| formula | space group | system | theory | result |
|---|---|---|---|---|
| ThSe2Cl2 | C2/m | sheet, 3 layers | vdW-DF-cx | theoretical smallest direct gap 1.337 eV |
| SrCaI4 | P2/m | sheet, 1 layer | HSE06+D3 | theoretical smallest direct gap 5.154 eV; hole mass (harmonic mean over directions) 0.658 m_e |
| monoclinic Sn3S4Se2 | C2/m, #12 | atomically thin sheet, 1L | HSE06@PBE | theoretical smallest direct gap 1.727 eV |
| ilmenite-type CaSnO3 | - | (11-20) surface plane, slab thickness = 5.5 Å | HSE06 | theoretical smallest direct gap 3.974 eV |